DFT results

We ran r2SCAN+rVV10 on the reaction MoCl5 → MoCl4* + Cl* at a full inhibitor layer of 3-hexyne (bound by hexyne → C6H9* + ½ H2; 3.2 per nm²), less one molecule per cell, on bare (0001) face of ruthenium (1.57 nm² of surface per supercell) (remark: an unconfirmed saddle) and found that its TS bond length of the reacting Mo–Cl pair is 3.27 angstrom and its TS bond length of the reacting Cl–Ru pair is 2.36 angstrom.